We ran r²SCAN+U on Li2Fe(CO3)(PO4) (P-1) and found that its energy above hull (E_hull) is 15 meV atom⁻¹ and its calculated density is 2.88 g/cc.
We ran DFT-r2SCAN on ScMgAl (P63/mmc) and found that its shear elastic modulus is 52.2 GPa, its Young's modulus of elasticity is 124 GPa, its Poisson ratio (ν) is 0.19, its calculated density is 2.60 g/cc, its bulk modulus B is 66.5 GPa and its universal elastic anisotropy index is 0.02.
We ran r²SCAN+U on NaVO(AsO4) (P21/c) and found that its energy offset ΔE to the next same-spin valence band is 0.00 eV.
We ran DFT-r2SCAN on the 119Sn Mössbauer spectrum of Sr2Zn4SnGe3 (P-4m2) and found that its Sn Mössbauer shift δ (w.r.t. CaSnO3 or SnO2) is 2.12 mm/s, its electric quadrupole splitting at the tin nucleus is 1.50 mm/s, its V_zz(Sn) is -18.0 ×10²¹ V/m² and its asymmetry parameter η of the Sn EFG tensor is 0.00.
When FeNi3 (Cmmm) is calculated with DFT-r2SCAN, the unscreened free-carrier plasma energy ħω_p is 6.91 eV, the minimum unscreened plasma energy over polarizations is 6.60 eV, the lowest plasmon frequency is 11.68 eV, the −Re(ε)/Im(ε) at a wavelength of 633 nm is 0.45, the solar-weighted absorptance of an optically thick sample is 31 % and the visible light transmittance of a 10 nm film is 20 %.
We ran DFT-r2SCAN on Cu7Zn2 (P-62m) and found that its d_NN(Cu–Zn) is 2.44 Å and its d_NN(Cu–Cu) is 2.47 Å.
We ran DFT-HSE06 on germanium(II) fluoride (P212121) and found that its calculated E_g^dir is 5.56 eV and its calculated band-gap energy (incl. SOC) is 5.15 eV.
When TiCrMn2 (P4/mmm) is calculated with DFT-r2SCAN, the imaginary part of the interband dielectric function at 3 eV is 15 and the imaginary part of the interband dielectric function at 5 eV is 9.7.
We ran r²SCAN + spin-orbit coupling on CsRbInBr3 (Cmmm) and found that its hole-band spin splitting is 0.00 meV, its valence-band spin-splitting coefficient α is 0.00 eV Å, its spin splitting of the conduction band is 0.00 meV and its linear spin-splitting coefficient of the conduction band is 0.00 eV Å.
We ran r²SCAN+rVV10 on CaPtBi2 (P4/nmm) and found that its density of states at the Fermi energy including spin-orbit interaction is 0.47 per eV per atom.
When Y5Mo2O12 (C2/m) is calculated with r²SCAN+U, the shear elastic modulus is 78.0 GPa, the Young's modulus of elasticity is 203 GPa, the Poisson ratio (ν) is 0.30, the calculated density is 5.49 g/cc, the bulk modulus B is 171 GPa and the universal elastic anisotropy index is 0.34.
We ran r²SCAN+rVV10 shifted to the HSE06 gap on BaYTe2F (P4/mmm) and found that its calculated offset of the absorption onset above the band gap is 0.59 eV, its absorption threshold for vertical transitions at α = 10 μm⁻¹ is 2.66 eV, its coefficient of direct absorption for 589 nm light is 1.7 per μm and its limiting efficiency of a 0.5-micrometre-thick solar cell based on the direct absorption spectrum is 14.1 %.